Computed values

compound  symmetry  case  theory  remark  result
RbKAuAs  Ama2, no. 40  (110) face, 9.7 Å film  vdW-DF3-opt1  -  electron affinity 1.86 eV
LaAuZn2Si  C2  Sb substituting for Si, 1 in 5  PBEsol  -  density of states within about 0.4 eV of the Fermi level 0.349 states/eV per atom
ordered SrCaSi0.75Ge0.25  I4mm, no. 107  -  LDA  doubtful: the gap is so narrow that the bands may be inverted  mean electron effective mass 0.32 electron masses
Ir3CuAl4  P4/mmm, no. 123  -  HSE06  -  density of states within about 0.4 eV of the Fermi level 0.147 states/eV per atom
Li2O (dilithium oxide)  -  slab model of the (311) surface, about 14 Å thick  rVV10  -  electron affinity 1.87 eV
HfTi3C2  P63/mmc  neutral H interstitial, 48-atom cell, from the pure elements  PET-OMAD-S (machine-learned potential)  -  formation energy -0.94 eV
Pt2SnSb3  Pm, no. 6  -  optB88-vdW  doubtful: it includes the strain energy of another functional's geometry  formation energy -0.32 eV per atom
Ag5In  R32, no. 155  -  TM  -  density of states within about 0.4 eV of the Fermi level 0.268 states/eV per atom
PdAu3Al  C2/m, no. 12  -  PBEsol  -  density of states within about 0.2 eV of the Fermi level 0.289 states/eV per atom; shear modulus (Hill average) 34.64 GPa; Young's modulus (Hill average) 96.98 GPa; Poisson's ratio (Hill average) 0.400; longitudinal speed of sound in a polycrystal 3.715 km/s; transverse speed of sound in a polycrystal 1.518 km/s
β-diarsenic tritelluride  R-3m, no. 166  Ta substitutional on As, 1 in 14  rVV10  doubtful: the moment doesn't fit the electron count, so bands are partly filled on this k-mesh  net spin moment of the cell 1.665 μB; largest spin moment on one atom 0.578 μB
Zr7C2N5  C2/m  neutral H interstitial, 42-atom cell  r2SCAN  -  largest shift of a host atom 0.122 Å
ordered Ge2.5Si2.5C  P1, no. 1  neutral Ge monovacancy (site 4 of 5), 24-atom cell, from the pure elements  vdW-DF  doubtful: it includes the strain energy of another functional's geometry  formation energy -0.01 eV
YTaO4 (yttrium orthotantalate)  Pmn21, no. 31  (110) face, 9.7 Å film  r²SCAN+SOC  doubtful: the cells may differ in a second way, such as a distortion that only some of them made, so their differences needn't come from the stated change  ionization potential 5.94 eV
MgVN2  R-3m, no. 166  (10-10) face, 6.7 Å film  PBEsol  -  surface energy 2.59 J/m²
Nb2Te  P4/nmm, no. 129  two-dimensional (2D) nanosheet, 2 layers  vdW-DF3-opt1  -  theoretical band gap 0.00 eV
Fe4Co3  -  (001) film, about 10 Å thick ({100} on the underlying cubic axes), with Cr for the outermost Fe  MS-B86bl  -  work function 4.02 eV
BaRhPt2Ga4  R-3m  (10-10) surface, 4.9 Å film  HISS  -  theoretical band gap 0.00 eV
NbW3  P42/mmc  Sn substituting for Nb, 1 in 8  EV93  -  density of states within about 0.4 eV of the Fermi level 0.590 states/eV per atom
ZrPdSi  P-62m, no. 189  (10-10) face, 22.8 Å film  PBEsol  -  surface energy 2.50 J/m²
Hf3Rh2NiGa3  P-62m  (10-10) surface, 12.3 Å film  r2SCAN  -  density of states within about 0.2 eV of the Fermi level 0.534 states/eV per atom
NiCuSn2  Pmma, no. 51  Zn substitutional on Ni, 1 in 8  SevenNet-0 (machine-learned potential)  -  substitution energy 0.68 eV
ordered Zn0.5Cd0.5O2  P21/c, no. 14  -  r2SCAN  doubtful: it includes the strain energy of another functional's geometry  energy of mixing from ZnO2 and CdO2 in the Pa-3 structure 24.41 meV/atom
Hf6CN2  P-31m, no. 162  (11-20) face, 5.6 Å film  r2SCAN  -  surface energy 2.66 J/m²
Ba2Mg6Ge3  P-62m, no. 189  -  LDA  -  theoretical band gap 0.00 eV